- tetragonal CoPd (P4/nmm), (001)-oriented surface, slab: large: r²SCAN adsorption energy E_ads of O at the r2SCAN level 1.11 eV
- rhombohedral Bi4SeS2 (R-3m): r2SCAN+rVV10 elongation of the equilibrium crystal habit 1, flatness of the equilibrium crystal habit 2.18, relative area of the most exposed facet family in the Wulff construction 50 %, weighted surface energy of the Wulff shape 0.35 J/m^2, E_f of a 5 nm nanoparticle -0.187 eV atom⁻¹, sphericity (Wulff construction) 0.82
- Mn9Pt2B8 (Immm): r²SCAN compression modulus 209 GPa
- Ac3AgSiSe7 (P63): an optimally tuned hybrid with spin-orbit coupling calculated Eg 3.0 eV
- triclinic Na7Mg8Au7HfSn3Sb2O28 (P1): HSE06 calculated Eg 1.8 eV
- hexagonal SrMoN2 (P63/mmc), (10-11)-oriented surface: r²SCAN vacuum work function 2.9 eV
- Mn2Rh2Sb (P-4m2): r²SCAN density 9.48 g/cm^3, energy above the lowest-energy combination of other phases 92 meV per atom, crystal binding energy relative to isolated atoms 4.38 eV atom⁻¹, total DOS at the Fermi energy 0.39 per eV per atom
- trigonal HgHfSe2 (P-3m1): r2SCAN+rVV10 calculated lowest direct bandgap 0.82 eV
- cubic SnV2O7 (Pa-3): r²SCAN density 3.27 g/cm^3, energy above the lowest-energy combination of other phases 0 meV per atom, crystal binding energy relative to isolated atoms 5.54 eV atom⁻¹
- monoclinic Co3Pt (P2/m): r²SCAN density 12.79 g/cm^3, energy above the lowest-energy combination of other phases 77 meV per atom, crystal binding energy relative to isolated atoms 5.00 eV atom⁻¹, total DOS at the Fermi energy 0.73 per eV per atom
- PmI3 (P63/mmc): r2SCAN+D4 formation energy from the elements -1.6 eV atom⁻¹
- chalcopyrite lithium gallium telluride: an optimally tuned hybrid (PBE-based) optimally tuned short-range exact-exchange fraction 35.0 %, spread Ω of the Wannier function used in the optimal tuning 2.88 Å²
- cubic K17Na12 (I-43m): r²SCAN modulus of rigidity 2 GPa, Young's modulus 5 GPa
- trigonal Al3SbTe3 (P-3m1): HSE06 calculated Eg 1.8 eV
- Cs2S (P63/mmc): HSE06+D3 calculated lowest direct bandgap 3.15 eV, calculated band-gap energy (incl. SOC) 3.00 eV, density 3.90 g/cm^3, energy above the lowest-energy combination of other phases 211 meV per atom; vs experiment: Cs2S (Pnma): density = 4.19 g/cm³ (direct density measurement)
- PbSn2Te4 (R3m): r2SCAN+rVV10 net magnetization 0.0 Bohr magnetons per atom